Simulation summary

formula & case & functional & remark & oxygen-17 quadrupolar coupling C_Q [MHz] \\
\hline
amorphous InGaZnO4 & O atom (bonded to 1 Ga and 2 Zn; to 1 Ga and 3 Zn without the defect; 2.64 Å from the defect) at an O vacancy holding one H (charge +1; as H on metal; the missing O was bonded to 1 In, 1 Ga and 1 Zn; nearest metals Ga at 1.8 Å, Zn at 2.1 Å, In at 2.4 Å, Zn at 3.0 Å and Ga at 3.5 Å) & HSE06 on r²SCAN geometries & such values missed their lab check; a learned potential made the glass; includes a lasting rearrangement of the glass & 3.96 \\